crystal	space group	method	result	experimental value
CaYO(BO3)	Pnma	hybrid DFT (HSE06)	theoretical least direct gap 6.11 eV	-
Gd2S3-type Y2O3	Pnma	hybrid DFT (HSE06)	theoretical least direct gap 4.27 eV; theoretical band gap with spin-orbit coupling 4.26 eV	Y2O3 (Ia-3): band gap 5.6 eV (approximate value), band gap 5.5 eV